According to r2SCAN, CoMnN2 (I-42d) has a largest atomic moment of 2.24 μB, a magnetisation of 0.00 T and a size of the spin polarisation at Fermi level of 97 %. According to r2SCAN, Al4 Au2 Co1 Os2 (I4mm) (remark: the magnetic order is undecided) has a largest atomic moment of 0.78 μB, a magnetisation of 0.04 T, a size of the spin polarisation at Fermi level of 9 % and a lead of parallel spins over the best other order of 0.0 meV per magnetic atom.